Calculated properties

Crystal; Symmetry; System; Method; Remark; Vacancy–solute binding energy, positive for attraction [eV]
Ta₂N; P3̄1m, #162; osmium diffusing by the vacancy mechanism, substitutional on the Ta site, paired with V_Ta; RPBE on r²SCAN geometries; not checked against measurements; 0.60
ScAl; Pm3̄m, #221; molybdenum diffusing by the vacancy mechanism, substitutional on the Al site, paired with V_Al; PBEsol on r²SCAN geometries; not checked against measurements; -0.16
NbC; Fm3̄m, #225; zirconium diffusing by the vacancy mechanism, substitutional on the Nb site, paired with V_Nb; r²SCAN; not checked against measurements; -0.03